Mg1 P2 Pb1 S6 [R3, #146] by r2SCAN+rVV10 => average volume per atom 23.0 Å³/atom
Cs1 N2 V1 [Fd-3m, #227] by r2SCAN+rVV10, harmonic => r2SCAN frequency of the lowest optical mode at Γ (negative values denote imaginary frequencies) 94 cm-1, ω_max(Γ) (r2SCAN, no LO-TO splitting) 1051 cm-1, ω_min at cell-doubling q-points (r2SCAN, negative if imaginary) 42 cm-1, largest-magnitude imaginary frequency in the r2SCAN phonon spectrum (shown as negative, 0 if none) 0 cm-1, upper limit of the r2SCAN phonon spectrum 1051 cm-1, average phonon frequency ⟨ω⟩ calculated with r2SCAN 334 cm-1
thallium bismuth diselenide [R-3m, #166] by r2SCAN+rVV10 => computed isolated monolayer bandgap 1.49 eV
Cu1 Nb3 S6 [P6_322, #182] by r2SCAN+rVV10 => D_calc 5.05 g/cm³, energy relative to competing phases -17 meV atom⁻¹, atomization energy per atom 5.45 eV per atom, DOS at E_F 0.66 per eV per atom
RhAcN [P4/mmm], element: H by r2SCAN => average binding energy of interstitial H 0.32 eV per atom, volumetric strain ΔV/V_0 due to filling with H 2.2 %, moles of H atoms taken up per mole of host formula units 2, energy of the H-filled structure relative to competing phases -59 meV atom⁻¹, volume increase per H atom 0.7 Å^3
K2CoMnO4 [I-4] by r2SCAN+U => net magnetization 0.00 μB per atom
double perovskite LiLa2NbO6 by HSE06 => formation energy -3.16 eV per atom
S6 Ti2 Zr1 [P-31m, #162] by optB86b-vdW => computed offset of the lowest direct gap above the band gap E_g in a free-standing single layer 0.36 eV, IP of the freestanding monolayer 6.12 eV, vacuum potential step across an isolated monolayer 0.00 eV, computed bulk-to-monolayer band-gap widening 0.18 eV, net magnetic moment per unit area of a freestanding monolayer 0 μB per nm²